First-principles data

Q: What does r2SCAN+SOC give for a (10-10)-oriented Nb₂IrAl₃ surface (P6₃/mmc) (8.9 Å thick film)?
A: The WF is 3.94 eV.

Q: What does r2SCAN give for a (001)-oriented TlNiO₃ surface (Pnma) (10.4 Å thick film)?
A: The WF is 6.08 eV.

Q: What does LDA give for a (010)-oriented WAs₂ surface (C2/m) (9.9 Å thick film)?
A: The WF is 4.83 eV.

Task: estimate the PBEsol result for the (100) surface of Pt5NiGeSi2 (I-4m2) (5.8 Å film) (remark: doubtful: the cell's symmetry or starting geometry may have kept it from a lower structure).
Answer: WF 5.05 eV

Q: What does PBEsol give for a (110)-oriented RhCo surface (I4₁/amd) (7.7 Å thick film)?
A: The WF is 4.67 eV.

Q: What does r2SCAN+rVV10 give for a (001)-oriented CoCr₂Te₄ surface (C2/m) (11.6 Å thick film)?
A: The WF is 4.97 eV.

Task: estimate the PBEsol result for a (110)-oriented B2 NpAs surface (12.1 Å thick film).
Answer: WF 3.79 eV

Q: What does PBEsol give for a (101)-oriented ordered CoGa₀.₈Al₀.₂ surface (P4/mmm) (11.1 Å thick film)?
A: The WF is 4.23 eV.

Q: What does SCAN+rVV10 give for a Te-on-Se substitution (next to 2 Mo and 1 Sn) in a sheet of SnMoSe₄ (1 out of 24) (remark: doubtful)?
A: The WF is 5.47 eV.

Task: estimate the r2SCAN+SOC result for the (100) surface of SrPd2InSi (P4/nmm) (8.7 Å film).
Answer: WF 3.60 eV

Q: What does PBEsol give for a (100)-oriented ZrCoBC surface (P4/nmm) (8.4 Å thick film)?
A: The WF is 4.36 eV.

Q: What does LDA give for a (110)-oriented HfTi₂V₂N₅ surface (I4/mmm) (4.2 Å thick film)?
A: The WF is 2.97 eV.

Task: estimate the WC result for a (001)-oriented FeZn₂ surface (I4₁/amd) (21.8 Å thick film).
Answer: WF 3.93 eV

Q: What does HSE06 give for the (10-10) surface of ZrAgAl (P-62m) (5.9 Å film)?
A: The WF is 3.68 eV.

Q: What does optB86b-vdW give for a (100)-oriented VCoPtPd surface (I-4m2) (9.3 Å thick film) (remark: doubtful)?
A: The WF is 4.99 eV.

Q: What does HSE03 give for a (001) surface slab of VPd (roughly 12 Å in thickness, outermost Pd sites occupied by Co)?
A: The WF is 4.39 eV.

Q: What does HISS+SOC give for a (100)-oriented Au₂Zn₂In surface (P4/mbm) (7.8 Å thick film)?
A: The WF is 4.57 eV.

Task: estimate the optB88-vdW result for an isolated sheet of Mo₂ReS₄Se₂ (Cm) (1-layer slab).
Answer: WF 4.21 eV

Task: estimate the HSE06 result for a (11-20)-oriented TiV₃C₂P₂ surface (P3m1) (6.1 Å thick film).
Answer: WF 4.50 eV

Task: estimate the HSE06 result for a (110)-oriented La₂AuCu surface (Pmn2₁) (7.9 Å thick film).
Answer: WF 2.90 eV

Task: estimate the PBEsol result for a (110)-oriented Y₂ZnAl surface (Fm-3m) (5.0 Å thick film).
Answer: WF 3.41 eV

Task: estimate the PBEsol result for a (110)-oriented Nb₅Ir₄Pd surface (P4/mmm) (8.0 Å thick film).
Answer: WF 4.41 eV

Task: estimate the r2SCAN+SOC result for a (110)-oriented ordered Hf₀.₆Zr₀.₄C surface (I4/mmm) (9.3 Å thick film).
Answer: WF 3.97 eV

Q: What does r2SCAN+SOC give for the (100) surface of Ru3Rh (Imm2) (8.1 Å film)?
A: The WF is 4.43 eV.

Task: estimate the r2SCAN result for a (100)-oriented LaNiCuSi₂ surface (I-4m2) (8.2 Å thick film).
Answer: WF 3.86 eV

Task: estimate the optB88-vdW result for a (110)-oriented Ti₂TaMn surface (P4/mmm) (4.2 Å thick film).
Answer: WF 4.43 eV

Task: estimate the PBEsol result for a (110) film of VWFe2 (about 8 Å thick, with Ru for the outermost Fe).
Answer: WF 4.89 eV

Q: What does PBEsol give for a (001) film of NbNi2 (about 11 Å thick (on the ordered crystal's own axes), with V for the outermost Nb)?
A: The WF is 4.88 eV.

Q: What does r2SCAN give for a (001)-oriented tetragonal YC₂ surface (I4/mmm) (6.1 Å thick film)?
A: The WF is 4.24 eV.

Task: estimate the rev-vdW-DF2 result for the (101) surface of Y5Pd4In (P4/mmm) (6.9 Å film).
Answer: WF 3.99 eV

Q: What does r2SCAN give for Ge substituting for Sb in a sheet of BiSbSeTe2 (1 in 7) (remark: doubtful)?
A: The WF is 5.29 eV.

Task: estimate the HSE06 result for Br substituting for Se (next to 1 Ta and 2 W) in a sheet of TaWS2Se2 (1 in 12) (remark: doubtful).
Answer: WF 5.90 eV